rev-vdW-DF2 gives the SiH₃Cl* → SiH₂Cl* + H* step on Si-terminated CoSi₂(111) at a CH₂CHCH₂ precoverage of 6.3 nm⁻² (A = 1.12 nm²) (remark: this method missed its lab check on clean surfaces' barriers; the surface itself rearranges; the barrier may be too high, as the path starts above the reactants' lowest state; the layer rearranges into a higher form than its reference, and a lower one may exist; the search may have missed a lower arrangement of the layer; a lower path may have been missed; DFT didn't follow the whole path) a transition-state energy relative to the adsorbed reactant of 2.11 eV.
rev-vdW-DF2 gives solid C12H28GeN2O2Se (SMILES CC1(C)C[N+](C)(C)[Ge-]2([Se-])([O]1)[O]C(C)(C)C[N+]2(C)C) (P21/c phase, molecular solid, 4 formula units in each primitive cell) an average Ge–Se bond length of 2.276 Å, an average Ge–O bond length of 1.840 Å, an average Ge–N bond length of 2.182 Å, a shortest intermolecular d(H···H) of 2.20 Å, a shortest intermolecular selenium–hydrogen contact distance of 2.82 Å and a shortest intermolecular carbon–hydrogen contact distance of 2.95 Å.
rev-vdW-DF2 predicts that CH₂CH(CH₂)O/Ir(100) (remark: this method missed its lab check) has an E_f [CH₄(g)/H₂O(g)/H₂(g) reference] of 1.78 eV.
r2SCAN predicts that Mg on In's site next to a vacancy of In in bixbyite In2O3 (Ia-3) (on the In site with 6 O neighbours at a mean 2.18 Å and the In site with 6 O neighbours at a mean 2.19 Å, net spin 0 μB at charge -2 and 1 μB at charge -3, in a metastable form at charge -2) (remark: one charge is never the lowest (negative U); a lower electronic state was found; the pair isn't bound at some charges; one vibration describes it poorly; such barriers missed their lab check, and real ones can be far lower) has a classical electron capture barrier at charge -2 from the configuration coordinate diagram of 0.93 eV.
RPBE//r²SCAN+rVV10 gives the reaction OH* + EtOH → OEt* + H2O (surface group's replacement) on hydroxylated α-cristobalite SiO₂(101) (single silanols, 4.9 OH/nm²) (simulation cell of area 1.63 nm²) (remark: not checked against measurements) an energy barrier relative to the adsorbed reactants of 1.84 eV, a transition-state energy relative to the separated reactants of 1.47 eV and a reverse activation energy relative to the adsorbed products of 1.70 eV.
PBEsol on HSE06 geometries predicts that Ge on Al's site next to Zn on Al's site in α-Al2O3 (R-3c) (charge +1, spin 1/2, about C1 symmetry, nucleus: O with 3 Al at 1.87 to 1.94 Å and 1 Zn at 2.08 Å, 2.58 Å from the atom with the most spin) has a ¹⁷O hyperfine coupling (A_xx + A_yy + A_zz)/3 of -17.0 MHz, a ¹⁷O dipolar hyperfine coupling T (A∥ = a_iso + 2T) of -27.0 MHz, an electric quadrupole interaction constant eQV_zz/h of O-17 of -2.94 MHz and a N↑ − N↓ in the atom's Voronoi cell of 0.168 electrons.
r2SCAN gives Ni substituting for Ru at the Σ5 (210)[001] symmetric tilt grain boundary in RuAl with the CsCl structure (replacing the most tightly squeezed ruthenium atom, one solute atom for every 1.19 nm²) (remark: not checked against measurements) an energy change on moving the solute from a substitutional site in bulk RuAl to the segregation site of 0.12 eV.
rev-vdW-DF2 gives Al(CH₃CH(CH₂)CH₃)F₂ adsorbed on Al-terminated Ni₂Al₃(10-11) a shortest bond from adsorbate Al to surface Al of 2.54 Å, a minimum adsorbate–surface F–Al distance of 1.87 Å, a d_Al–C of the adsorbed species of 1.97 Å, a maximum C–C bond distance in the adsorbate of 1.54 Å and a d_Al–F of the adsorbed species of 1.88 Å.
PBEsol on r²SCAN+rVV10 geometries gives an unsupported 6-cation-layer Hf₀.₅Zr₀.₅O₂ (101) slab cleaved from the tetragonal P42/nmc phase (hkl for a, b, c = 3.6, 3.6, 5.2 Å, Hf and Zr on alternating planes, no adsorbates, 1 Mg_Hf and 1 V_O in each 45 Å² surface cell, dopants in cation layer 1) (remark: the same calculation in r2SCAN+rVV10 missed its lab check; the doped film is only metastable; includes the doped film's leaving its phase with the dopants in the middle) a dopant segregation energy referenced to the mid-film site, negative when segregation is favored of -0.181 eV per Mg.
ωB97M-V//ωB97X-D3(BJ) predicts that the gas-phase dissociation ScH(NMe2)2⁻ → ScH(NMe2) + NMe2⁻ (remark: not checked against measurements) has an energy of dissociation at 0 K of 3.58 eV.
PBEsol on HSE06 geometries gives a fluorine–nitrogen defect pair (F_O–N_O) in tetragonal germania (charge +1, spin 1/2, about C2v symmetry, nucleus: O with 3 Ge at 1.81 to 1.91 Å, 2.94 Å from the atom with the most spin, mean of 2 alike) a ¹⁷O hyperfine coupling (A_xx + A_yy + A_zz)/3 of 1.34 MHz, a ¹⁷O dipolar hyperfine coupling T (A∥ = a_iso + 2T) of -0.08 MHz, an electric quadrupole interaction constant eQV_zz/h of O-17 of 7.50 MHz and a N↑ − N↓ in the atom's Voronoi cell of -0.002 electrons.
PBEsol on r²SCAN geometries predicts that vanadium diffusion by exchange with a vacancy in Ti₂AlN (P6₃/mmc) (substituting for Al, as a complex with a vacant Al site) (remark: not checked against measurements) has a solute–vacancy binding energy (positive = attractive) of -0.01 eV.